DFT results

- GaN(0001) with a ScAg₄ overlayer: r²SCAN interface energy 1.41 J/m2
- Si(100) with a Zr₅Si₃ overlayer, with Pt segregation: r²SCAN interface energy 0.53 J/m2
- c-BN(001) with a Ti₂AlC overlayer: r²SCAN interface energy 1.04 J/m2
- ZnSe(110) with an YTe overlayer: r²SCAN interface energy -0.82 J/m2
- Ge(111) with a Rh overlayer: r²SCAN interface energy -1.71 J/m2
- NiGe on AlGaN2(10-10): r²SCAN interface energy 1.83 J/m2
- Sr on CdSe(000-1): r²SCAN interface energy -3.63 J/m2
- 6H-SiC(0001) with a TaPd₂ overlayer: r²SCAN interface energy 1.52 J/m2
- ZnS(110) with a C₄₉-TiSi₂ overlayer: r²SCAN interface energy 0.74 J/m2
- AlAs(110) with a Ti₃Ir overlayer: r²SCAN interface energy 0.37 J/m2
- V on β-Ga2O3(010): r²SCAN interface energy -1.19 J/m2
- Si(111) with a PdSi overlayer, with La segregation: r²SCAN interface energy 0.15 J/m2